| Formula | System | Functional | Remark | Change in adsorption energy from the clean surface (positive if weaker) [eV] |
|---|---|---|---|---|
| Mo(CH2CHCH2)Cp(CO)2 adsorbed on Mo(110) precovered with 9.1 O per nm² | simulation cell of 1.75 nm² in the surface plane | optB88-vdW//rev-vdW-DF2 | the same calculation in rev-vdW-DF2 missed its lab check on clean surfaces; it may split as it lands | 1.85 |